We ran r2SCAN meta-GGA on Y3GeOS (P21/m) and found that its Vzz(Ge) is 5.99 ×10²¹ V/m², its electric field gradient asymmetry η at the germanium nucleus is 0.20, its absolute value of eQV_zz/h at the germanium nucleus is 28.4 MHz, its highest pure quadrupole resonance frequency of germanium is 4.71 MHz, its Vzz(O) is 0.44 ×10²¹ V/m² and its electric field gradient asymmetry η at the oxygen nucleus is 0.11. When In3Ti2Hf3 (P63/mcm) is calculated with r2SCAN meta-GGA, the Vzz(Hf) is -8.78 ×10²¹ V/m², the electric field gradient asymmetry η at the hafnium nucleus is 0.74, the absolute value of eQV_zz/h at the hafnium nucleus is 715 MHz, the highest pure quadrupole resonance frequency of hafnium is 144 MHz, the Vzz(Ti) is -3.01 ×10²¹ V/m² and the electric field gradient asymmetry η at the titanium nucleus is 0.02. When GaIr2CaAs (P4/nmm) is calculated with HSE06 hybrid DFT, the calculated fundamental gap including spin–orbit effects is 0.00 eV. We ran r2SCAN+U on NiZnMg14O16 (Pmmm) and found that its conduction-band density-of-states effective mass is 10 m_e, its Nc at room temperature is 8.3e+20 cm^-3, its energy offset of the next same-spin conduction band is 0.01 eV, its hole effective mass is 1.9 m_e, its effective hole mass for density of states calculations is 3.4 m_e and its effective density of states for holes at room temperature is 1.5e+20 cm^-3. When MgCaSe2 (R-3m) is calculated with HSE06 hybrid DFT, the calculated Eg is 3.4 eV. When Ta2ZnO6 (C2/m) is calculated with r2SCAN meta-GGA, the shear modulus is 51.6 GPa, the Young's modulus E is 137 GPa, the Poisson ratio (ν) is 0.32, the mass density is 7.90 g cm⁻³, the bulk modulus B is 128 GPa and the universal elastic anisotropy index is 1.2. When C14H20O3 (P-1) is calculated with r2SCAN+rVV10, the energy above the ground-state hull is 173 meV atom⁻¹, the cohesive energy (E_coh) is 4.62 eV per atom and the mass density is 1.37 g cm⁻³. We ran r2SCAN meta-GGA on La3RuAu2 (Cmmm) and found that its imaginary part of the interband dielectric function at 3 eV is 11 and its imaginary part of the interband dielectric function at 5 eV is 8.6.